Calculated properties

When the (116) face of YCo₂Ge₂ [I4/mmm] is calculated with r2SCAN, the work function φ is 4.11 eV.
When the (011̄5) face of V₃Ru₄Si [R3̄m] is calculated with r2SCAN, the work function φ is 4.15 eV.